HSE predicts that Na9AsTe3 [Pm-3m, #221] has a mean electron effective mass of 0.21 m_e.
HISS gives 2H-MoTe2 [P63/mmc] (+1.5% biaxial strain in the (11-20) plane, other dimensions held) (remark: doubtful) a mean electron effective mass of 0.51 m_e.
PBEsol+D3(BJ) gives Si2C3 [C2/m, #12] (+2% uniaxial strain along [100]) a mean electron effective mass of 0.55 m_e.
HSE06+D3(BJ) predicts that C11H20N2O3 [P1, #1] (at 4 GPa) (remark: doubtful) has a mean electron effective mass of 7.08 m_e.
WC predicts that CoRb3H6 [Fm-3m, #225] has a mean electron effective mass of 0.69 m_e.
MS0 gives Pb4GaTaO8 [Cmmm] (on the lattice of Ba4GaTaO8) a mean electron effective mass of 0.46 m_e.
DFT-LDA gives CsCa2BiO5 [Immm] a mean electron effective mass of 0.49 m_e.
mBJ gives chalcopyrite zinc silicon phosphide [I-42d, #122] (-1.6% biaxial strain in the (001) plane) a mean electron effective mass of 0.36 m_e. As measured, unstrained ZnSiP2 (I-42d) has an electron mass of 0.11 m_e.
GGA-PBEsol predicts that HfY2MgO6 [R-3, #148] has a mean electron effective mass of 0.61 m_e.
r²SCAN gives CO2 [Pnma] (at 1.5 GPa) a mean electron effective mass of 0.77 m_e.
r²SCAN gives CdLi4N2 [C2/m, #12] (remark: doubtful) a mean electron effective mass of 0.61 m_e.
DFT-LDA predicts that Co2Nb2SiGe [P-4m2, #115] has a mean electron effective mass of 0.22 m_e.